Calculated properties

TlGeSbBr6 (P312, trigonal) / rSCAN / formation energy -0.82 eV per atom
KGeO (I4/mmm), on the lattice of RbGeO / DFT (PBEsol) / density of states within about 0.2 eV of the Fermi level 0.227 states/eV per atom
VMgO3 (Cmcm, orthorhombic) / vdW-DF2 / largest spin moment on one atom 0.964 μB
Ag2MgBaAs2O8 (P-3, trigonal), lattice parameters set to BaMgAg2V2O8 values / DFT (PBEsol) / mean electron effective mass 0.33 electron masses
Be2Zn3S5 (R3m), on the lattice of Be2Zn3Se5 / DFT (r2SCAN) / theoretical band gap 2.62 eV
BiCs3As6Se12 (P-3, trigonal) / DFT (PBEsol) (remark: doubtful) / hole mass (harmonic mean over directions) 1.214 m_e
C42H24N16O2 (P-1) / HSE06+D3(BJ) (remark: doubtful: the cell isn't fully relaxed) / theoretical smallest direct gap 0.172 eV
Al2BiLaO6 (P-3m1, trigonal), lattice parameters set to LaYAl2O6 values / SCAN / theoretical band gap 2.48 eV